DFT results

compound  symmetry  system  method  remark  result
monoclinic HfO2  -  (Zr(Hf) + Ca(Hf)) complex, charge -2, atom: Ca with 7 O at 2.20 to 2.40 Å, part of the defect  PBEsol ΔSCF on r²SCAN geometries  such values missed their lab check, which had only other elements  Ca 2p BE shift referenced to the calcium-on-hafnium defect with charge -2 0.03 eV
beta-Ga2O3  C2/m  Ca on Ga's site next to Sn on Ga's site, charge 0, on the Ga site with 6 O at 1.94 to 2.07 Å, atom: Ca with 6 O at 2.14 to 2.35 Å, part of the defect  r²SCAN ΔSCF  such values missed their lab check, which had only other elements  Ca 2p BE shift referenced to the calcium-on-gallium defect with charge -1 0.44 eV; initial-state component of the Ca 2p XPS chemical shift, referenced to calcium substituting for gallium in the -1 charge state 0.45 eV; core-hole screening contribution to the Ca 2p binding-energy shift with respect to substitutional Ca_Ga with charge -1 -0.01 eV